Computed values

Formula  Case  Functional  Result
gaseous GaMeF2  name: difluoro(methyl)gallium  ωB97M-V//ωB97X-D3(BJ)  carbon 2p content of the orbital vacated by vertical electron removal 50 %; fluorine 2p content of the orbital vacated by vertical electron removal 33 %; gallium 4s content of the orbital vacated by vertical electron removal 6 %; r_rms (ionized orbital, vertical ionization) 1.8 Å
gaseous Ti(vinyl)Cl3  name: trichloro(vinyl)titanium  ωB97M-V//ωB97X-D3(BJ)  carbon 2p content of the orbital vacated by vertical electron removal 83 %; chlorine 3p content of the orbital vacated by vertical electron removal 11 %; proportion of the orbital vacated on vertical ionisation lying outside the occupied shells of the free atoms 4 %; r_rms (ionized orbital, vertical ionization) 1.7 Å
gaseous PdCp(NH2)  name: amido(cyclopentadienyl)palladium  ωB97M-V//ωB97X-D3(BJ)  carbon 2p content of the orbital vacated by vertical electron removal 57 %; palladium 4d content of the orbital vacated by vertical electron removal 37 %; r_rms (ionized orbital, vertical ionization) 1.9 Å
gaseous AlMe2Ph  name: dimethyl(phenyl)aluminium  ωB97M-V//ωB97X-D3(BJ)  carbon 2p content of the orbital vacated by vertical electron removal 97 %; r_rms (ionized orbital, vertical ionization) 1.8 Å
gaseous AlMe3(py)  name: trimethyl(pyridine)aluminium  ωB97M-V//ωB97X-D3(BJ)  carbon 2p content of the orbital vacated by vertical electron removal 78 %; aluminum 3p content of the orbital vacated by vertical electron removal 8 %; hydrogen 1s content of the orbital vacated by vertical electron removal 6 %; carbon 2s content of the orbital vacated by vertical electron removal 6 %; r_rms (ionized orbital, vertical ionization) 2.0 Å
gaseous BMe2(OSiMe3)  name: dimethyl(trimethylsiloxy)borane  ωB97M-V//ωB97X-D3(BJ)  carbon 2p content of the orbital vacated by vertical electron removal 48 %; oxygen 2p content of the orbital vacated by vertical electron removal 34 %; hydrogen 1s content of the orbital vacated by vertical electron removal 5 %; boron 2p content of the orbital vacated by vertical electron removal 5 %; carbon 2s content of the orbital vacated by vertical electron removal 4 %; r_rms (ionized orbital, vertical ionization) 2.1 Å
gaseous Si(nBu)Cl3  name: butyltrichlorosilane  ωB97M-V//ωB97X-D3(BJ)  carbon 2p content of the orbital vacated by vertical electron removal 57 %; chlorine 3p content of the orbital vacated by vertical electron removal 29 %; hydrogen 1s content of the orbital vacated by vertical electron removal 6 %; r_rms (ionized orbital, vertical ionization) 2.5 Å
gaseous SiH3(iBu)  name: isobutylsilane  ωB97M-V//ωB97X-D3(BJ)  carbon 2p content of the orbital vacated by vertical electron removal 62 %; hydrogen 1s content of the orbital vacated by vertical electron removal 17 %; silicon 3p content of the orbital vacated by vertical electron removal 17 %; r_rms (ionized orbital, vertical ionization) 2.0 Å
gaseous ZnH(iPr)  name: hydrido(isopropyl)zinc  ωB97M-V//ωB97X-D3(BJ)  carbon 2p content of the orbital vacated by vertical electron removal 56 %; hydrogen 1s content of the orbital vacated by vertical electron removal 34 %; proportion of the orbital vacated on vertical ionisation lying outside the occupied shells of the free atoms 4 %; r_rms (ionized orbital, vertical ionization) 1.9 Å
gaseous MoO2EtCl  name: chloro(ethyl)dioxomolybdenum  ωB97M-V//ωB97X-D3(BJ)  carbon 2p content of the orbital vacated by vertical electron removal 53 %; oxygen 2p content of the orbital vacated by vertical electron removal 16 %; molybdenum 4d content of the orbital vacated by vertical electron removal 12 %; hydrogen 1s content of the orbital vacated by vertical electron removal 12 %; r_rms (ionized orbital, vertical ionization) 1.8 Å
gaseous SiH3Me  name: methylsilane  ωB97M-V//ωB97X-D3(BJ)  carbon 2p content of the orbital vacated by vertical electron removal 51 %; silicon 3p content of the orbital vacated by vertical electron removal 24 %; hydrogen 1s content of the orbital vacated by vertical electron removal 21 %; r_rms (ionized orbital, vertical ionization) 1.6 Å